* orthorhombic AlPt2Sc3 (Immm, orthorhombic), -1% biaxial strain in the (001) plane: PBEsol cell volume per atom 18.3 Å^3/atom
* cubic AuCs4Cl3 (Pm-3m, cubic): LDA cell volume per atom 38.7 Å^3/atom
* orthorhombic SnTlCsCl5Br (Imm2, orthorhombic): LDA cell volume per atom 26.9 Å^3/atom
* In5GaP2Sb4 (Cm): HSE06 cell volume per atom 30.6 Å^3/atom
* monoclinic MgOF (C2/m, monoclinic): SevenNet-0 (machine-learned potential) cell volume per atom 10.1 Å^3/atom
* tetragonal Y2InSc2N5 (I4mm, tetragonal): PET-OMAD-S (machine-learned potential) cell volume per atom 12.8 Å^3/atom
* monoclinic Sr4GeTeI2 (P2/m, monoclinic), +3% uniaxial strain along [100]: rev-vdW-DF2 cell volume per atom 39.0 Å^3/atom
* rhombohedral Sn2PbSrO6 (R3, rhombohedral): PBEsol cell volume per atom 15.0 Å^3/atom
* tetragonal ordered Ge0.375Si0.625 (I-42m, tetragonal): PBEsol cell volume per atom 20.9 Å^3/atom
* tetragonal TiNaK2OF5 (I4mm, tetragonal): PBEsol cell volume per atom 14.4 Å^3/atom
* RuNi2Al3 (P4/mmm): AM05 cell volume per atom 12.3 Å^3/atom
* monoclinic CuYTe2 (Cm, monoclinic): MS-PBEl cell volume per atom 28.1 Å^3/atom